First-principles data

r²SCAN gives a-Si22.4Al10.8Zn2.9O63.9 (remark: a learned potential made the glass) an ε(0) of 5.26.

r2SCAN with HSE06's shift gives a-Si0.167B0.333N0.5:H (40 at.% H, ρ = 1.727 g/cm³) (remark: a learned potential made the glass; this method failed a lab check: refractive index) an optical constant n at 633 nm of 1.790.

r2SCAN+rVV10 predicts that amorphous Sb51Ge15Se34 (remark: a learned potential made the glass) has a dens. of 5.507 g/cm³, an elastic modulus (E) of 27.6 GPa, an average coordination number of 2.90, an average bond length of 2.701 Å and a formation energy per atom (E_form) of -0.0245 eV atom⁻¹.

r2SCAN+rVV10 gives amorphous indium-germanium-selenium (11 at.% In, 23 at.% Ge and 66 at.% Se) (remark: a learned potential made the glass) a dens. of 4.454 g/cm³, an elastic modulus (E) of 18.2 GPa, an average coordination number of 2.84, an average bond length of 2.467 Å and a formation energy per atom (E_form) of -0.288 eV atom⁻¹.

r2SCAN+rVV10 gives amorphous germanium-antimony-tellurium-sulfur (25 at.% Ge, 20 at.% Sb, 16 at.% Te and 39 at.% S) (remark: a learned potential made the glass) a dens. of 4.377 g/cm³, an elastic modulus (E) of 23.5 GPa, an average coordination number of 2.76, an average bond length of 2.507 Å and a formation energy per atom (E_form) of -0.131 eV atom⁻¹.

r²SCAN predicts that amorphous Co45Fe45B10 (remark: a learned potential made the glass) has a dens. of 8.049 g/cm³, an average coordination number of 12.5, an average bond length of 2.499 Å and a formation energy per atom (E_form) of 0.0414 eV atom⁻¹.

r²SCAN gives amorphous Fe62B22Hf16 (remark: a learned potential made the glass) a dens. of 9.207 g/cm³, an average coordination number of 11.9, an average bond length of 2.550 Å and a formation energy per atom (E_form) of -0.0619 eV atom⁻¹.

r²SCAN gives a-Si30Al8O42.2N19.8 (remark: a learned potential made the glass) an ε(0) of 6.38.

r²SCAN gives a-Hf35.2Al3.9O30.5N30.5 (remark: a learned potential made the glass) an ε(0) of 24.3.

r²SCAN predicts that amorphous Ca68Ti32 (remark: a learned potential made the glass) has a dens. of 2.017 g/cm³, an average coordination number of 12.2, an average bond length of 3.621 Å and a formation energy per atom (E_form) of 0.224 eV atom⁻¹.

r²SCAN predicts that amorphous Si95B5 oxynitride with 60% N (remark: a learned potential made the glass) has an ε(0) of 6.67.

r2SCAN+rVV10 gives a-Si32.5B8.1O23.8N35.6 (remark: a learned potential made the glass) a dens. of 2.672 g/cm³, an elastic modulus (E) of 163 GPa, a mean coordination of the cations of 3.80, an average bond length of 1.660 Å and a formation energy per atom (E_form) of -1.67 eV atom⁻¹.

r2SCAN+rVV10 predicts that a-La38.4Ba2O59.6 (remark: a learned potential made the glass) has a dens. of 6.114 g/cm³, an elastic modulus (E) of 71.5 GPa, a mean coordination of the cations of 6.09, an average bond length of 2.453 Å and a formation energy per atom (E_form) of -3.60 eV atom⁻¹.

r2SCAN+rVV10 predicts that a-Si21.7B19.3O32.5N26.6 (remark: a learned potential made the glass) has a dens. of 2.279 g/cm³, an elastic modulus (E) of 96.0 GPa, a mean coordination of the cations of 3.48, an average bond length of 1.578 Å and a formation energy per atom (E_form) of -1.86 eV atom⁻¹.

r2SCAN+rVV10 predicts that amorphous boron-carbon-nitrogen (30 at.% B, 65 at.% C and 5 at.% N, ρ = 2.849 g/cm³) (remark: a learned potential made the glass) has an elastic modulus (E) of 493 GPa, an average coordination number of 3.77, an average bond length of 1.559 Å, a formation energy per atom (E_form) of 0.374 eV atom⁻¹ and a mean normal stress (positive in compression) of 9.4 GPa.

r2SCAN+rVV10 predicts that a-In24.8Ga15.2O60 (remark: a learned potential made the glass) has a dens. of 6.366 g/cm³, an elastic modulus (E) of 112 GPa, a mean coordination of the cations of 5.24, an average bond length of 2.072 Å and a formation energy per atom (E_form) of -1.87 eV atom⁻¹.

r2SCAN with HSE06's shift gives amorphous Si63K30Al7 oxide (remark: a learned potential made the glass) a calculated optical band gap (Tauc) of 6.22 eV and an optical constant n at 633 nm of 1.502.

r2SCAN with HSE06's shift predicts that a-Mg15Si12.8B11.5Al3.4O45.8N11.5 (remark: a learned potential made the glass) has a calculated optical band gap (Tauc) of 5.40 eV and an optical constant n at 633 nm of 1.637.

r2SCAN+rVV10 predicts that a-Al21.8Si15.2O63 (remark: a learned potential made the glass) has a dens. of 2.709 g/cm³, an elastic modulus (E) of 103 GPa, a mean coordination of the cations of 4.26, an average bond length of 1.732 Å and a formation energy per atom (E_form) of -3.07 eV atom⁻¹.

r2SCAN with HSE06's shift predicts that amorphous B50Si50 oxynitride with 10% N (remark: a learned potential made the glass) has a calculated optical band gap (Tauc) of 6.34 eV and an optical constant n at 633 nm of 1.515.

r2SCAN with HSE06's shift predicts that amorphous Si94Y6 oxynitride with 35% N (remark: a learned potential made the glass) has a calculated optical band gap (Tauc) of 5.15 eV and an optical constant n at 633 nm of 1.703.

r²SCAN gives amorphous Si70Ge18B12 oxide (remark: a learned potential made the glass) an ε(0) of 4.14.

r2SCAN+rVV10 gives a-Ti25.2Bi9.8O65 (remark: a learned potential made the glass) a dens. of 5.658 g/cm³, an elastic modulus (E) of 92.1 GPa, a mean coordination of the cations of 5.80, an average bond length of 2.071 Å and a formation energy per atom (E_form) of -2.83 eV atom⁻¹.

r2SCAN with HSE06's shift predicts that a-Si18.5Al8.9Y5.9Ca3.7O63 (remark: a learned potential made the glass) has a calculated optical band gap (Tauc) of 6.50 eV and an optical constant n at 633 nm of 1.643.

r2SCAN+rVV10 predicts that amorphous H37Si35C28 at 2.169 g/cm³ (remark: a learned potential made the glass) has an elastic modulus (E) of 124 GPa, an average bond length of 1.919 Å, a formation energy per atom (E_form) of 0.0266 eV atom⁻¹ and a mean normal stress (positive in compression) of 0.055 GPa.

a learned potential predicts that a-Si15.2Y11.1Al10.7O63 has a dens. of 3.397 g/cm³, a number density n of 75.49 atoms/nm³ and an average cation CN of 4.876.

r2SCAN with HSE06's shift gives amorphous Ge28Sb8Te64 (remark: a learned potential made the glass) an optical constant n at 1550 nm of 4.768.

r2SCAN+rVV10 predicts that amorphous Ti50Zr50 oxide (remark: a learned potential made the glass) has a dens. of 4.792 g/cm³, an elastic modulus (E) of 132 GPa, a mean coordination of the cations of 6.14, an average bond length of 2.046 Å and a formation energy per atom (E_form) of -3.48 eV atom⁻¹.

r²SCAN gives a-Si17Ta13.8Y5.4O38.3N25.5 (remark: a learned potential made the glass) a formation energy per atom (ΔE_f) of -2.221 eV atom⁻¹.

r2SCAN with HSE06's shift predicts that amorphous Ge32S38Te30 (remark: a learned potential made the glass; this method failed a lab check: Tauc gap, between like materials) has a calculated optical band gap (Tauc) of 0.886 eV.

r2SCAN+rVV10 predicts that amorphous silicon-carbon-oxygen-hydrogen (20 at.% Si, 25 at.% C, 10 at.% O and 45 at.% H, ρ = 2.290 g/cm³) (remark: a learned potential made the glass) has an elastic modulus (E) of 126 GPa, an average bond length of 1.776 Å, a formation energy per atom (E_form) of -0.476 eV atom⁻¹ and a mean normal stress (positive in compression) of 11 GPa.

r²SCAN gives cobalt-iron-tungsten-boron amorphous alloy (30 at.% Co, 30 at.% Fe, 5 at.% W and 35 at.% B) (remark: a learned potential made the glass) a dens. of 8.400 g/cm³, an average coordination number of 11.8, an average bond length of 2.369 Å and a formation energy per atom (E_form) of -0.0282 eV atom⁻¹.